GeSiS4 in I-4, interstitial N | DFT-r2SCAN | ΔV_rel(N_i) 19.9 Å3 | change in total magnetization of the cell upon insertion of one N atom 1 μ_B
GaGe2Sb in I-42d, N_i defect | r2SCAN+rVV10 | ΔV_rel(N_i) 7.4 Å3 | change in total magnetization of the cell upon insertion of one N atom 0.00 μ_B